Q: What does PET-MAD-S 1.6 (machine-learned potential) give for the orthorhombic Al₄CuPt(110) surface (space group Cmme, No. 67) (thickness t = 6.6 Å)?
A: The surface energy σ is 1.3 J m⁻².

Task: estimate the DFT-PBE result for the orthorhombic Cu₂RhZr₃(100) surface (space group Cmmm, No. 65) (thickness t = 6.8 Å).
Answer: N(E) within ~0.2 eV of E_F 1.229 states/eV per atom

Task: estimate the SevenNet-0 (machine-learned potential) result for an Al-on-vanadium substitution in hexagonal MoS₄V (space group P-6m2, No. 187) (on 1 of 4 sublattice sites) (remark: doubtful: it includes the strain energy of another functional's geometry).
Answer: substitution energy 1.1 eV

Q: What does PBE+U give for the (100) surface of InCu3O2 (space group P2) (4.6 Å film)?
A: The E_vac − E_CBM is 3.3 eV.

Q: What does DFT (r2SCAN) give for a neutral N vacancy defect (next to 4 Si) in rhombohedral ordered Ge₀.₅Si₂.₅N₄ (space group R-3m, No. 166) (relative to the pure elements, supercell of 28 atoms)?
A: The E_form is 5.7 eV.

Q: What does PBE+D3 give for a freestanding sheet of epsilon-indium(II) selenide (space group P-6m2, No. 187) (2 ML)?
A: The ionization potential is 5.6 eV.

Q: What does MACE-MPA-0 (machine-learned potential) give for monoclinic CoRh (space group C2/m, No. 12)?
A: The isotropic shear modulus μ (Hill approximation) is 103.2 GPa, the polycrystalline Young's modulus (Hill) is 268.0 GPa, the Poisson's ratio (Hill) is 0.299, the polycrystalline longitudinal elastic wave velocity v_l is 5.845 km s⁻¹, the transverse elastic wave velocity in the polycrystal is 3.129 km s⁻¹ and the Debye temperature Θ_D from the average sound velocity is 445.3 K.

Q: What does rSCAN give for monoclinic S₄SnZr (space group P2/m, No. 10) (remark: doubtful: it includes the strain energy of another functional's geometry)?
A: The E_form is -1.1 eV/atom.

Task: estimate the DFT-PBE result for the B1 lutetium monoselenide(110) surface (thickness t = 9.8 Å) (remark: doubtful: it includes the strain energy of another functional's geometry).
Answer: surface energy σ 0.8 J m⁻²

Task: estimate the MACE-MPA-0 (machine-learned potential) result for the (10-10) surface of LuY (space group R-3m) (4.0 Å film).
Answer: surface energy σ 1.0 J m⁻²

Task: estimate the DFT (LDA) result for the ferroelectric sodium nitrite(010) surface (thickness t = 8.1 Å).
Answer: ionization potential 6.4 eV

Q: What does PET-OMAD-S (machine-learned potential) give for monoclinic ClI₃Tl₂Zn (space group P2₁, No. 4)?
A: The B_0 is 9 GPa.

Q: What does DFT-PBE give for a neutral Y vacancy defect in rhombohedral AlGaLaO₆Y (space group R3, No. 146) (40-atom simulation cell)?
A: The M_tot per cell is 2.925 Bohr magnetons and the largest local magnetic moment (spin contribution) is 0.287 Bohr magnetons.

Q: What does PBE+D3(BJ) give for a sheet of BVCGe (space group R3m) (4 layers) (remark: doubtful)?
A: The E_vac − E_F is 6.2 eV.

Task: estimate the DFT-PBE result for the CsCl-type TiZn(110) surface (thickness t = 6.6 Å).
Answer: surface energy σ 1.8 J m⁻²

Q: What does DFT-PBEsol give for trigonal Mg₃SeTe₅Zn₃ (space group P31m, No. 157)?
A: The E_form is -0.6 eV/atom.